DFT results

DFT (r2SCAN) predicts that the (001) surface of thenardite (Na2SO4) (Fddd) (ending in 2 O over Na2S) has an unoccupied surface-state depth (E$_c$ − E$_{ss}$) of 0.15 eV and a scalar surface stress ½ Tr f (positive if tensile) of 0.7 N/m.

r²SCAN+rVV10 with HSE06 band edges gives Se on the S site (Se$_{\mathrm{S}}$) in MoSeS (P$\bar{6}$m2) (at the defect's most favorable μ limit) an E$_f$(q = 0, E$_F$ = E$_{VBM}$) of -0.07 eV and an E$_f$(q = -1, E$_F$ = E$_{VBM}$) of 1.47 eV.

hybrid DFT (HSE06) predicts that the Na-Cl pair (Na$_{\mathrm{Cu}}$–Cl$_{\mathrm{O}}$) in cuprite (Cu$_2$O) has a complex binding energy (Fermi energy at the valence band edge, isolated defects minus complex) of 0.28 eV, a complex binding energy (Fermi energy at mid-gap, isolated defects minus complex) of 0.28 eV and a complex binding energy (neutral pair from neutral constituents, isolated defects minus complex) of 0.40 eV.

DFT (r2SCAN) predicts that Mg on Hf's site next to Sc on Hf's site in monoclinic HfO2 (P21/c) has a (0/-) defect level above the top of the valence band of 0.35 eV and a (-/3-) defect level above the top of the valence band of 0.79 eV.

DFT (r2SCAN) gives the (03-1) surface of CrV3Se6 (P-1) (ending in CrV3Se6 over CrV3Se6) a μ$_{loc}$ (topmost V atoms) of 1.67 μ_B and a μ$_{loc}$ (topmost Cr atoms) of 3.39 μ_B.

r²SCAN+rVV10 gives the (011) surface of Ba2BiSb2 (Immm) (ending in Sb over Ba) a Sb surface-atom displacement along the outward normal, referenced to the slab center of -0.03 Å.

DFT (r2SCAN) gives the (101) surface of FePd7 (I4/mmm) (ending in Pd over Pd, Pd, Pd, Pd and Fe) a work function of 4.8 eV.

r²SCAN with HSE06 band edges gives a F dopant on an O site (F$_{\mathrm{O}}$) in SrY$_2$O$_4$ (strontium yttrium oxide) (Fd$\bar{3}$m) (remark: further charges may be stable) a (+/-) defect level above the top of the valence band of 5.08 eV and a (+/-) defect level below the bottom of the conduction band of 0.19 eV.

hybrid DFT (HSE06) gives a C dopant on an O site (C$_{\mathrm{O}}$) in Lu$_2$WO$_6$ (lutetium tungsten oxide) (P2$_1$2$_1$2$_1$) (4a (0.18, 0.64, 0.82)) (remark: further charges may be stable) a (4+/+) defect level above the top of the valence band of 2.81 eV, a (4+/+) defect level below the bottom of the conduction band of 2.15 eV, a (+/0) defect level above the top of the valence band of 3.30 eV, a (+/0) defect level below the bottom of the conduction band of 1.67 eV, a (0/2-) defect level above the top of the valence band of 3.38 eV and a (0/2-) defect level below the bottom of the conduction band of 1.58 eV.

r²SCAN+rVV10 with HSE06 band edges gives Ga on the In site (Ga$_{\mathrm{In}}$) in InGaAlSb$_3$ (indium gallium aluminum antimonide) (Imm2) (at the defect's most favorable μ limit) a defect formation energy at mid-gap of 0.01 eV.

DFT (r2SCAN) predicts that the (0001) facet of Hf$_3$Zr$_3$GaSb$_2$ (hafnium zirconium gallium antimonide) (P$\bar{6}$2m) (terminated by Zr$_3$Ga over Hf$_3$Sb$_2$) has a work function of 3.2 eV.

DFT (r2SCAN) predicts that the vacancy-C pair (v$_{\mathrm{O}}$–C$_{\mathrm{O}}$) in c-In$_2$O$_3$ has an E$_{rel}$ (lowest found at r = 4.13 Å, q = 0, zero at the nearest pair) of 1.15 eV, an E$_{rel}$ (lowest found at r = 4.33 Å, q = 0, zero at the nearest pair) of 1.14 eV, an E$_{rel}$ (lowest found at r = 4.37 Å, q = 0, zero at the nearest pair) of 1.40 eV, an E$_{rel}$ (lowest found at r = 4.5 Å, q = 0, zero at the nearest pair) of 1.26 eV, an E$_{rel}$ (lowest found at r = 4.54 Å, q = 0, zero at the nearest pair) of 1.49 eV and an E$_{rel}$ (lowest found at r = 4.64 Å, q = 0, zero at the nearest pair) of 1.52 eV.